perovskite-phase SrTiO3 with Ti and O vacancies (1 and 2, respectively, per 8 formula units), lowest in energy of the arrangements tried, cell shape and volume relaxed | HSE06 on r2SCAN+rVV10 geometries (remark: not checked against measurements) | energy relative to 0.875 perovskite SrTiO3 + 0.125 rock-salt SrO 318.7 meV per formula unit